vacancy-compensated Zr-doped Al$_{0.75}$Sc$_{0.25}$N in the layered hexagonal phase, kept flat, with 6.25% Zr and 2.08% vacancies per cation site, -2% biaxial strain relative to the wurtzite phase's (0001) plane, one Al$_{32}$Sc$_{12}$Zr$_3$N$_{48}$ SQS cell; r2SCAN+rVV10; effective coordination number of N 3.2; mean bond length of N 1.863 Å
GaP, Ga-site Pt, charge +1, spin 1, about Cs symmetry, nucleus: P with 1 Pt at 2.32 Å and 3 Ga at 2.37 to 2.41 Å, 2.32 Å from the atom with the most spin, mean of 2 alike; HSE06 (remark: the ground state is unsure); net spin on the atom (in its Voronoi cell) 0.216 electrons; net s spin on the atom (in its PAW sphere) 0.007 electrons; net p spin on the atom (in its PAW sphere) 0.109 electrons; net d spin on the atom (in its PAW sphere) 0.006 electrons
C54-TiSi$_2$(001), restructured from the clean surface, after adsorbing 11.5 S per nm², reaction 1/2 S2(g) → S(surface), surface area of 1.57 nm² per cell; RPBE//r2SCAN+rVV10 (remark: not checked against measurements; a rebuilt layer, which a real surface needn't reach); mean reaction energy (from zero up to this coverage) -1.66 eV; mean reaction energy (from 7.7 per nm² up to this coverage) -1.01 eV
Si dangling bond (backed by two O and one Si) with Sb in place of the Si near the interface of SiO2 on Si(001) (model 2), 0.9 Å deep in a-SiO$_2$, measured from interface 1; HISS (remark: one site in one model; shallow levels aren't counted); stable charge across the gap of Si 0.00 e